{"compound": "Ca2MgCo2", "space_group": "Immm", "method": "HSE06 hybrid DFT", "remark": "doubtful", "atomic volume [Å^3/atom]": 24.2}